Calculated properties

Within r2SCAN+rVV10//rev-vdW-DF2, the reaction Zr(N(CH3)2)2* → Zr(CH3NCH2)(N(CH3)2)* + H* on Si-terminated ZrSi2(021) (axes c < a < b) (remark: this method puts whole depositions too far uphill) is found to have a reaction energy relative to isolated adsorbed species, without coadsorbate interactions of -0.32 eV.

the reaction Si2H6* + Br* → SiH3SiH2* + HBr* on Si-terminated hexagonal MoSi2(10-11) was studied in RPBE//rev-vdW-DF2 (remark: not checked against measurements; the surface itself rearranges; a bond is so stretched that an adsorbate may be little more than its pieces), where its reaction energy relative to isolated adsorbed species, without coadsorbate interactions equals 0.64 eV.